{"compound": "wurtzite GaN", "space_group": "P63mc", "system": "Mn on Ga's site next to a vacancy of Ga, charge +2, spin 5/2, about Cs symmetry, nucleus: Ga with 4 N at 1.93 to 1.95 Å, 5.17 Å from the atom with the most spin", "method": "HSE", "remark": "a state with opposed spins is lower; the ground state is unsure; the isotropic part lacks core polarization", "isotropic ⁶⁹Ga hyperfine coupling a [MHz]": -20.4, "axial ⁶⁹Ga hyperfine coupling b (A∥ = a + 2b) [MHz]": 0.18}
{"compound": "β-gallium oxide", "space_group": "C2/m", "system": "pair made of Si substituting for Ga and Li substituting for Ga (Si(Ga)–Li(Ga)), charge 0, spin 1/2, on the Ga site with 4 O at a mean 1.84 Å and the Ga site with 4 O at a mean 1.84 Å, about C1 symmetry, nucleus: Ga with 4 O at 1.83 to 1.87 Å, 3.34 Å from the atom with the most spin", "method": "HSE", "remark": "the isotropic part lacks core polarization", "isotropic ⁶⁹Ga hyperfine coupling a [MHz]": -14.6, "axial ⁶⁹Ga hyperfine coupling b (A∥ = a + 2b) [MHz]": 0.48}